DFT results

formula  symmetry  case  theory  remark  result
Sr2TaNb4O9  P4/mmm  -  r²SCAN+D3(BJ)  -  density of states within about 0.4 eV of the Fermi energy 0.183 states/eV per atom
In4Se3S2  C2/m  Si_In center (next to 3 S and 3 Se), 1 out of 12  DFT (r2SCAN)  -  density of states within about 0.4 eV of the Fermi energy 0.221 states/eV per atom
CaCo2Si2  -  thin (100)-oriented layer, ≈10 Å thick, Co → Zn substitution at the outermost Co sites  hybrid DFT (HSE06)  -  work function Φ 4.3 eV
La2Ta2O5Se2  I4/mmm  (101) surface, 4.0 Å film  DFT (PBEsol)  -  γ_surf 0.8 J m-2
GeSeTe  C2/m  -  rVV10  -  incompressibility 29 GPa
ZrCo2Al  Fm-3m  Sc_Zr center, 1 out of 8  PBEsol+SOC  -  density of states within about 0.4 eV of the Fermi energy 0.598 states/eV per atom; net spin magnetic moment per cell 6.673 Bohr magnetons; maximum local spin moment 0.493 Bohr magnetons; largest orbital moment magnitude on any atom 0.015 Bohr magnetons
V2CrB6  P6/mmm  Nb_V center, 1 out of 12  DFT (PBEsol)  -  density of states within about 0.4 eV of the Fermi energy 0.446 states/eV per atom; spin polarization near E_F 10.18 %; net spin magnetic moment per cell 5.206 Bohr magnetons; maximum local spin moment 1.033 Bohr magnetons
CoPt2Ni  Pmm2  (110) surface, 4.3 Å film  hybrid DFT (HSE06)  doubtful: the cells may be in different spin or electronic states, so their differences needn't come from the stated change  total magnetic moment per atom 1.1 μB per atom
In2Ga5GeP2As6  Amm2  well-separated dopants  DFT (r2SCAN)  -  minimum Ge–Ge separation 7.040 Å
AuCu7Sn8  P2/m  neutral Cu vacancy (site 4 of 5), 32-atom cell  DFT (r2SCAN)  -  density of states within about 0.4 eV of the Fermi energy 0.326 states/eV per atom
Y3GeTe2  Immm  -  hybrid DFT (HSE06)  doubtful: it includes the strain energy of another functional's geometry  formation enthalpy -1.5 eV/atom
Co2HfSi2  I4/mmm  Ca_Hf center, 1 out of 5  DFT (r2SCAN)  -  ΔE_sub 1.0 eV
AuAg4Sn  Amm2  -  DFT (r2SCAN)  -  theoretical band gap E_g 0.0 eV
Pd3CuGa2  Ibam  -  MACE-MPA-0 (machine-learned potential)  -  V/N 15 Å^3/atom
In2NAs  P1  neutral In vacancy (site 6 of 6), 24-atom cell, from the pure elements  SOGGA11  doubtful: it includes the strain energy of another functional's geometry  E_form 3.8 eV
Ga2AsSb  P21  (100) surface plane, film 11.4 angstroms in thickness  DFT (r2SCAN)  -  γ_surf 0.2 J m-2